Simulation summary

r²SCAN+rVV10 gives VFe6Ir2Ga3 [Imm2, orthorhombic] a total magnetic moment per atom of 1.2 Bohr magnetons per atom.
DFT (r2SCAN) gives Ni3Pd5Se2 [P1] (remark: the magnetic order is undecided) a total magnetic moment per atom of 0.1 Bohr magnetons per atom.
r²SCAN+rVV10 predicts that Ag2CuSbO4 [P-1, triclinic] has a total magnetic moment per atom of 0.0 Bohr magnetons per atom.
r²SCAN+U gives SrNi(SeO4)2 [R-3, rhombohedral] (remark: the magnetic order is undecided) a total magnetic moment per atom of 0.2 Bohr magnetons per atom.